tetragonal PtFe2Ru in P4/mmm by DFT-PBEsol → lattice parameter a 3.823 Å, unit cell dimension c 3.489 Å, crystallographic density Dx 13.28 g cm⁻³, mean nearest-neighbour distance 2.588 Å, minimum first-shell coordination distance d_min of Ru 2.588 Å, longest center-to-vertex distance in the Ru coordination polyhedron 2.703 Å
tetragonal AuYAs2 in P4/nmm by DFT-PBE → crystallographic density Dx 8.790 g cm⁻³, mean nearest-neighbour distance 2.860 Å, lattice parameter a 4.042 Å, unit cell dimension c 10.08 Å, mean bond length between the Au site and its 8 nearest neighbours 2.836 Å
cubic CuPd2Mn in Fm-3m by MACE-MPA-0 (machine-learned potential) → formation energy from the elements -0.23 eV/atom
CoZnS2 in Cm by DFT-PBE → DOS within ~0.4 eV of EF 0.441 states/eV per atom, maximum local spin moment 2.066 Bohr magnetons
trigonal ZnHgS2 in P3m1 by Stillinger-Weber (force field) → volume per atom 22.3 A^3/atom
orthorhombic PbMoS4 in Cmmm by SCAN → DOS within ~0.2 eV of EF 0.426 states/eV per atom
Ge5STe4 in Cm by GLLB-SC → hole effective mass mh* harmonically averaged over directions 0.313 m₀
tetragonal HgCs2PBr6 in P4/mmm by DFT-PBEsol → volume per atom 32.0 A^3/atom
monoclinic VSe4 in C2/c by DFT-r2SCAN (remark: doubtful: the gap is so narrow that the bands may be crossed or inverted) → calculated minimum direct band gap 0.192 eV
rhombohedral Cu3TeS3Cl in R3m, under biaxial strain of +3% in the (0001) plane, other dimensions fixed by DFT-PBEsol (remark: doubtful) → average high-frequency dielectric constant 11.24, directionally averaged long-wavelength refractive index 3.353
orthorhombic CoNiB in Fmmm by PET-OMat-S (machine-learned potential) → formation energy from the elements -0.26 eV/atom
LaLuAl2O6 in I-42m, +3.6% uniaxial strain along [001] by PET-OMAD-S (machine-learned potential) → volume per atom 10.6 A^3/atom
orthorhombic WHfO4 in Cmmm by SevenNet-l3i5 (machine-learned potential) (remark: doubtful: it relaxed to a cell whose proportions differ from the given one's by over 8%; without LO-TO splitting) → highest optical phonon frequency at Γ 713 1/cm
orthorhombic Ti2LaKO6 in Amm2, shear strain of +2.4% between the [001] and [100] directions by DFT-PBE → mean nearest-neighbour distance 2.053 Å, minimum first-shell coordination distance d_min of Ti 1.875 Å, longest center-to-vertex distance in the Ti coordination polyhedron 2.095 Å
Cu7Zn in P2/m, -0.8% biaxial strain in the (001) plane by GFN1-xTB (tight binding) → volume per atom 14.6 A^3/atom
hexagonal ScTe in P63mc by DFT-r2SCAN → DOS within ~0.2 eV of EF 1.567 states/eV per atom, mean Fermi speed 1.657 10⁵ m/s